Computed values

SCAN predicts that the Mg3SSe2(100) surface (Immm) (film 9.5 angstroms in thickness) has an EA of 3.55 eV. LDA gives a 2D slab of TlCuS (P4/nmm) (2 layers thick) an EA of 3.19 eV.